First-principles data

Al$_4$CoIrNi$_2$ (space group Pmmm) | DFT-PBEsol | E$_f$: -0.7 eV atom⁻¹
Ge4SSe2Te (space group Cm) | DFT-PBE (remark: doubtful: it includes the strain energy of another functional's geometry) | E$_f$: -0.2 eV atom⁻¹
ordered Zr$_{0.5}$Ti$_{0.5}$Se$_2$, 2D slab, +1.6% biaxial strain in its plane | DFT-r2SCAN | E$_{vac}$ − E$_{VBM}$: 5.8 eV
P$_3$Sn$_4$ (space group R$\bar{3}$m), +0.75% uniaxial strain along [11-20] | MACE-MPA-0 (machine-learned potential) | E$_{strain}$: 0.249 meV atom⁻¹ | uniaxial tensile stress (negative in compression): 0.446 GPa